{"compound": "H2(ads) on C54-TiSi2(111) (Si-term., 10.3 Cl/nm² preadsorbed)", "system": "A = 1.36 nm²", "method": "RPBE//rev-vdW-DF2", "remark": "the same calculation in rev-vdW-DF2 missed its lab check on clean surfaces; the surface itself rearranges; the layer rearranges into a lower form than its reference; an adsorbed state may be short-lived; the layer has a lower arrangement that the search missed; may include a further rebuilding of the surface", "adsorption energy (negative if bound) [eV]": 0.03, "change in adsorption energy from the clean surface (positive if weaker) [eV]": 0.02}
{"compound": "reaction Ni(CH2CHCH2)(Cp)* → Ni(CH2CCH2)(Cp)* + H* on Ni-terminated δ-Ni2Si(100) (axes b < a < c) precovered with 7.6 H per nm²", "system": "A = 1.05 nm²", "method": "r²SCAN+rVV10//rev-vdW-DF2", "remark": "the same calculation in rev-vdW-DF2 missed its lab check on clean surfaces' barriers; the surface itself rearranges; the layer rearranges into a higher form than its reference, and a lower one may exist; only an estimate, as no saddle converged; it binds differently on the clean surface", "energy of the transition state less that on the clean surface, both relative to the gas [eV]": 0.80}
{"compound": "vdW heterojunction of 1L MgBr2 on 1L SnSe2 with antiparallel AbC-AcB stacking order", "system": "sites labeled bottom to top, uppercase for anions and lowercase for cations, strained to the same lattice parameter", "method": "rev-vdW-DF2 with spin-orbit coupling", "remark": "not checked against measurements", "valence band maximum relative to the vacuum above (at Γ) [eV]": -5.940, "share of the valence band maximum on layer 1 from the bottom [%]": 100, "share of the valence band maximum on layer 2 from the bottom [%]": 0.00, "conduction band minimum relative to the vacuum above (at M) [eV]": -5.277, "share of the conduction band minimum on layer 1 from the bottom [%]": 98, "share of the conduction band minimum on layer 2 from the bottom [%]": 2}
{"compound": "amorphous In-Ga-Zn oxide (In:Ga:Zn = 5:1:3)", "system": "In atom (neighbours O at 2.04, 2.20, 2.21, 2.35 and 2.43 Å; H at 1.89 Å; nearest metal Zn at 3.18 Å; 1.89 Å from the defect) at an O vacancy with one H 3.7 Å away (charge +1; as H on metal; the missing O was bonded to 3 In and 1 Zn; the metals nearest to the vacant site are Zn at 1.6 Å, In at 2.1 Å, In at 2.6 Å, Zn at 3.0 Å and In at 3.0 Å)", "method": "DFT-r2SCAN", "remark": "such values missed their lab check, which had only other elements; a learned potential made the glass", "quadrupole coupling C_Q of ¹¹⁵In [MHz]": -282, "field-gradient asymmetry η": 0.68}
{"compound": "the gas-phase dissociative ionization e⁻ + W(CO)5(SMe2) → W(CO)5⁺ + Me2S + 2 e⁻", "method": "B2GP-PLYP-D3(BJ)//ωB97X-D3(BJ)", "remark": "not checked against measurements", "thermochemical threshold energy at 0 K [eV]": 10.23}
{"compound": "o-HfO2", "space_group": "Pca2_1", "system": "In substitutional on Hf, charge +1, spin 1, about C1 symmetry, nucleus: O with 3 Hf at 2.11 to 2.25 Å and 1 O at 2.34 Å, 4.43 Å from the atom with the most spin", "method": "DFT-HSE06", "remark": "a lower, rearranged state exists; the electron may be partly the host's own", "net p spin on the atom (in its PAW sphere) [electrons]": 0.357}
{"compound": "Si–Cl bond scission by OH⁻(aq) in the Si(SiH3)3–Cl cluster representing a halogen-etched Si surface", "system": "direct reaction in 1 M etchant without forming an adduct, 6 extra explicit solvent waters", "method": "r²SCAN-D4/SMD//B3LYP-D4", "remark": "this method missed its lab check; no saddle was found, so a constrained structure stands in for it", "Gibbs energy of the transition state relative to the separated reactants (Si-O forms, Si-Cl breaks and H transfer, 25 °C) [kJ/mol]": 30.6}
{"compound": "hafnon (HfSiO4)", "system": "complex of a Si-on-Hf antisite and an Al substitutional on Si, charge -2, spin 1/2, about C1 symmetry, nucleus: Si with 3 O at 1.67 to 1.77 Å, part of the defect and with the most spin", "method": "PBEsol on HSE06 geometries", "remark": "the isotropic part lacks core polarization", "isotropic ²⁹Si hyperfine coupling a [MHz]": -2277, "axial ²⁹Si hyperfine coupling b (A∥ = a + 2b) [MHz]": -48.2}
{"compound": "AlAs(110), clean", "system": "band of the C-C stretch of CH3 bonded to C (mixed with the rock of CH3 bonded to C; the higher in wavenumber of 2 such; 2 modes per cell) at the reacting site after the step AsH2C(CH3)3(g) → AsHC(CH3)3* + H* (at two bonded surface atoms (bare Al and bare As)), simulation cell of 1.4 nm²", "method": "DFT-PBEsol", "remark": "not checked against measurements; the product may have lower forms", "infrared intensity (per cell, field normal to the surface) [km/mol]": 0.5}
{"compound": "gas-phase dissociative electron attachment e⁻ + Ni(allyl)(hfac) → Ni(hfac)⁻ + allyl", "system": "hfac: hexafluoroacetylacetonato", "method": "r²SCAN-D4//ωB97X-D3(BJ)", "remark": "not checked against measurements; the double hybrid and the other functionals disagree; a ground state's spin is unsure", "thermochemical threshold energy at 0 K [eV]": 1.24}
{"compound": "In interstitial near the amorphous HfO2/amorphous InGaZn4O7 interface", "system": "2.7 Å into the amorphous HfO2 from interface 1, bonded to 5 O at charge +3, bonded to 2 Hf + 3 O at charge +1", "method": "HISS", "remark": "one site in one model; not converged with the cell's size; the same calculation in HSE06 missed its lab check", "effective correlation energy U (charge +2) [eV]": -2.26}
{"compound": "Sn-doped rocksalt Zn0.67Mg0.33O with Sn on 4.17% of cation sites and charge-compensating cation vacancies on 4.17%", "system": "fully relaxed, single Zn28Mg16Sn2O48 SQS", "method": "DFT (LDA)", "remark": "the same calculation in r2SCAN+rVV10 missed its lab check", "energy relative to the wurtzite phase [meV per formula unit]": -14.4}
{"compound": "atomic N adsorbed on GaAs(110), with one OH on each top Ga and one H on each top As", "system": "coverage 0.74 per nm², reacted: NH (with H from the surface, on As and Ga)", "method": "r²SCAN+rVV10", "remark": "not checked against measurements; the surface is metastable, as it has a lower form; other products may be lower", "reactive adsorption energy from the gas (negative if exothermic) [eV]": -3.87}
{"compound": "a-In-Zn-O (cation ratio In:Zn = 1:5)", "system": "Zn atom (bonded to 5 O at 1.95 to 2.49 Å), quenched, defect-free, sample ID 6", "method": "r²SCAN with semicore states", "remark": "such values missed their lab check; a learned potential made the glass; the sign means little, as η is near 1", "quadrupole coupling C_Q of ⁶⁷Zn [MHz]": -16.2}
{"compound": "a single Co adatom on bare ZrN(100)", "method": "rev-vdW-DF2", "remark": "the same calculation in r2SCAN+rVV10 missed its lab check on barriers; the program warned about an electronic state", "hopping diffusion barrier in the easiest direction [eV]": 0.848}
{"compound": "water-solvated [Mn(NO3)2(H2O)4] complex", "system": "pentagonal bipyramidal, sextet, ligand bound by 3 O; ligand, in any protonation state: nitrate", "method": "ωB97M-V/SMD//B3LYP-D4 with no outer waters", "HOMO energy [eV]": -9.813, "LUMO energy (may be a diffuse state) [eV]": 0.589, "continuum solvation energy [kJ/mol]": -140.5, "dipole moment [D]": 1.52}
{"compound": "cleavage of the Si–N bond of the silicon nitride cluster model Si(NH2)2(OH)-NHSiH3 by H3PO4 in aqueous solution", "system": "associative pathway, 6 additional explicit waters, etchant concentration 1 mol/L", "method": "ωB97M-V/SMD//B3LYP-D4", "remark": "this method missed its lab check; the change with temperature is unreliable; probably overstates the barrier, as another protonated group would leave first; another path, with a much lower barrier, may be taken instead; ωB97M-V's Si-N barriers are far below those from measured etch rates", "Gibbs energy barrier at 80 °C (largest rise from the reactants or any minimum reached first) [kJ/mol]": 39.9, "log10 of the Eyring rate per bond in s⁻¹ (80 °C, 1 mol/L of etchant)": 7.0, "Gibbs energy barrier at 160 °C (largest rise from the reactants or any minimum reached first) [kJ/mol]": 42.8, "log10 of the Eyring rate per bond in s⁻¹ (160 °C, 1 mol/L of etchant)": 7.8}
{"compound": "a-In–Ga–Zn–O with cation ratio In:Ga:Zn = 1:1:4", "system": "O atom (neighbours Zn at 1.91 Å (which has 4 O), Zn at 2.00 Å (4 O), Zn at 2.11 Å (4 O), In at 2.16 Å (6 O)), sample 5, generated by quenching, no defect introduced, smeared by 1 eV, energy axis anchored to the peak position measured for ZnO", "method": "r²SCAN with half a core hole", "remark": "not checked against measurements; a learned potential made the glass", "peak cross-section of the O K-edge absorption (1st of 2 peaks) [Mb]": 1.26, "peak cross-section of the O K-edge absorption (2nd of 2 peaks) [Mb]": 0.55}
{"compound": "InAlP2:Zn (P-4m2, [Zn] = 6.8×10²⁰ cm⁻³, 6.25% of Al sites)", "system": "ordered alloy supercell, periodic charge-neutral doping, pristine r2SCAN lattice constants, SOC not included", "method": "DFT-r2SCAN", "remark": "not checked against measurements", "shift of the valence band edge on doping (aligned at the host's cores) [eV]": 0.080, "spectral weight kept by the valence band edge [%]": 97, "share of the valence band edge on Zn [%]": 1.5, "shift of the conduction band edge on doping (aligned at the host's cores) [eV]": 0.066, "spectral weight kept by the conduction band edge [%]": 99, "share of the conduction band edge on Zn [%]": 0.9}
{"compound": "2H-AlN", "system": "complex of a Si substitutional on Al and a S substitutional on N, Cs geometry, charge q = +1", "method": "PBEsol at r²SCAN's lattice", "mean distance from Si to 3 N neighbours (for the defect's Si) [Å]": 1.781}
{"compound": "pristine Rh(111) slab", "system": "band of the bend of CH bonded to two C and Ru (the 6th highest in wavenumber of 6 such; 3 modes per cell) at the reacting site after the step RuCp2 → Ru(C5H5)* + C5H5*, simulation cell of 1.0 nm²", "method": "r²SCAN+rVV10", "remark": "the product may have lower forms", "share of the named motion in the band [%]": 72}
{"compound": "amorphous In-Ga-Zn oxide (In:Ga:Zn = 4:1:1)", "system": "O atom (bonded to 2 In and 1 Ga; 3.02 Å from the defect) at an O vacancy holding two H (charge 0; as two H on metals; the missing O was bonded to 3 In and 1 Zn; nearest metals In at 2.2 Å, Zn at 2.2 Å, In at 2.3 Å, In at 2.5 Å and Ga at 3.2 Å)", "method": "DFT-r2SCAN", "remark": "not checked against measurements; a learned potential made the glass; with the core hole its sign may differ", "initial-state O 1s binding-energy shift (relative to its element's mean in the defect-free film) [eV]": -0.31, "initial-state O 1s binding-energy shift (relative to the same atom without the defect) [eV]": -0.07}
{"compound": "monoclinic YAl3N4", "space_group": "Cm", "system": "interstitial B, ordered structure, atoms exchanged with the bulk elements", "method": "DFT-HSE06", "remark": "a lower state may be missing; not checked against measurements", "formation energy with Fermi level at valence band top (charge +2) [eV]": -3.35}
{"compound": "the reaction SiH4* → SiH3* + H* on Si-terminated Mo3Si(110) precovered with 7.4 Br per nm²", "system": "1.35 nm² cell", "method": "rev-vdW-DF2", "remark": "this method missed its lab check on clean surfaces' barriers", "activation barrier from the adsorbed reactant [eV]": 0.68, "energy of the transition state relative to the gas-phase reactant [eV]": 0.50}
{"compound": "interstitial O in amorphous Ga-Zn oxide (Ga:Zn = 1:5)", "system": "at a site where it rests at charge 0 as a peroxide ion, with O bonded to Zn at 1.93 Å, Zn at 2.08 Å, and O bonded to Zn at 1.94 Å, Zn at 1.98 Å", "method": "HISS", "remark": "a learned potential made the glass; not checked against measurements, and a related check on crystals missed; a single hole may be bound too weakly; one site in one model; includes a lasting rearrangement of the glass; a lower form of another sort isn't counted", "effective correlation energy U [eV]": -1.75}
{"compound": "third transition state for Al–Sb bond cleavage in Al(OH)2(H2O)-SbH2 (AlSb cluster model) by HCl in water", "system": "3 further explicit waters, etchant at 1 mol/L, its parts already together, a path on which the metal first binds the new group; at this point: H transfer", "method": "ωB97M-V/SMD//B3LYP-D4", "intrinsic atomic orbital charge on the leaving Sb [e]": -0.14}
{"compound": "otherwise clean InN(11-20) surface", "system": "reaction NH2* → NH* + H* (decomposition of an adsorbed fragment; the group's H moves to a surface N atom that is three or more bonds from its site, and its N atom bonds to a surface In atom that is two bonds from its site) at two bonded surface atoms (In-NH2 and N-H), surface supercell of 1.40 nm²", "method": "r²SCAN+rVV10", "Bader charge of the reacting In atom at the transition state [e]": 1.53, "Bader charge of the reacting H atom at the transition state [e]": 0.49}
{"compound": "gaseous GaMe(OiPr)", "system": "name: isopropoxo(methyl)gallium", "method": "binary-encounter-Bethe (BEB) theory on G0W0 levels//ωB97X-D3(BJ)", "remark": "not checked against measurements", "electron energy at the peak of the ionization cross section [eV]": 76}
{"compound": "amorphous Ga-Zn oxide (Ga:Zn = 1:2)", "system": "Zn atom (bonded to 4 O; 3.00 Å from the defect) at interstitial H (charge -1; as a hydroxyl; nearest metals Ga at 2.4 Å, Ga at 2.6 Å, Zn at 2.6 Å, Zn at 2.8 Å and Zn at 3.0 Å)", "method": "HSE06 on r²SCAN geometries", "remark": "such values missed their lab check; a learned potential made the glass; metals trap two of the electrons, and in HSE06 such forms are almost never as stable as charge +1", "quadrupole coupling C_Q of ⁶⁷Zn [MHz]": 25.3}
{"compound": "rhombohedral Sb2Te3", "space_group": "R-3m", "system": "tetradymite structure, tensile strain along [0001], remaining stress components zero", "method": "r²SCAN+rVV10", "stiffness of the softest long-wavelength acoustic wave (at 8.8% tensile strain) [GPa]": 2.2}
{"compound": "polar orthorhombic HfO2 (space group 29) with a cation-site Ce fraction of 12.5%", "system": "(001)-oriented film at 0% epitaxial strain, biaxial, one Hf28Ce4O64 special quasirandom structure, uniform switching through the Pbcm phase, oxygen ions passing through the cation planes", "method": "DFT-r2SCAN", "remark": "not checked against measurements", "switching barrier [meV per formula unit]": 177.2, "energy of the reversed state relative to the start, with the dopants left in place [meV per formula unit]": -0.3, "spontaneous polarization (half the charge switched along c) [μC/cm²]": 72.7}
{"compound": "reaction MoOCl4(g) + 4/3 NH3(g) → Mo(s) + 1/6 N2(g) + NO(g) + 4 HCl(g)", "method": "CCSD(T) with measured sublimation enthalpies", "reaction enthalpy at 298 K [eV]": 3.22}